Computed values

## O-vacancy defect near the interface of an amorphous Al2O3 film on amorphous InGaZn4O7, 1.0 Å deep in the a-InGaZn4O7 layer measured from interface 1, bonded to 1 Al, 2 Ga and 1 Zn
TASK results
remark: one site in one model; a metastable level in HSE06; the glass itself may hold the carrier; not converged with the cell's size; the same calculation in HSE06 missed its lab check
+1/0 CTL referenced to the VBM of amorphous InGaZn4O7: 1.42 eV